* bare monoclinic ZrO2(-111), reaction Zr(CF3COO)* + CF3COOH(g) → Zr(CF3COO)2* + H* (on O) at a top Zr atom (originally bonded to 6 O), 1.33 nm² cell: HSE06-D3(BJ)//r²SCAN+rVV10 (remark: not checked against measurements; a state may be metastable) ΔE_rxn for the ligand-uptake step -2.04 eV
* GaF3(01-12) carrying one additional GaF3 formula unit, reaction Ga* + F* + Sn(acac)2(g) → Ga(acac)* + SnF(acac)(g) at the added Ga atom (originally bonded to 6 F), 2.01 nm² supercell: ωB97M-V//r²SCAN+rVV10 (remark: not checked against measurements) ΔE_rxn for the ligand-uptake step -1.13 eV